DFT results

hydroxylated α-Al2O3(0001), with 15.3 bridging OH per nm², C atom (in a molecule with no bond to the surface; bonded to H, 2 C and Ru; one of 8 alike) of intact adsorbed Ru(EtCp)2, coverage 0.73 per nm² | HSE06 ΔSCF on r2SCAN+rVV10 geometries (remark: its lab check passed, but had no case like this) | C 1s binding energy (referenced to the vacuum level of the adsorbate-free surface, calibrated to one measured line) 288.95 eV
hydroxyl-terminated monoclinic HfO$_2$ ($\bar{1}$11) (terminal OH: 2.3 nm⁻², bridging OH: 2.3 nm⁻², H$_2$O: 2.3 nm⁻²), C atom (bonded to 3 H and N; one of 8 alike) of intact adsorbed Hf(NMe2)4, surface coverage 0.76 nm⁻² | HSE06 ΔSCF on r2SCAN+rVV10 geometries (remark: its lab check passed, but had no case like this; at best metastable, as a reacted form is lower; a bond of the surface opens) | C 1s binding energy (referenced to the vacuum level of the adsorbate-free surface, calibrated to one measured line) 290.09 eV
α-cristobalite SiO$_2$(101) slab with single (Q3) silanols at a coverage of 4.9 nm⁻², C atom (in C6H20N4Ta; bonded to 3 H and N; one of 6 alike) of the adsorbed product of the step O-Ta(NMe2)4* + NH3 → O-Ta(NH2)(NMe2)3* + HNMe2 (earlier: Ta(NMe2)5 binds at O-H and loses NMe2 as HNMe2), surface coverage 0.61 nm⁻² | PBEsol ΔSCF on r2SCAN+rVV10 geometries (remark: its lab check passed, but had no case like this; the product may have lower forms) | C 1s binding energy (referenced to the vacuum level of the adsorbate-free surface, calibrated to one measured line) 291.37 eV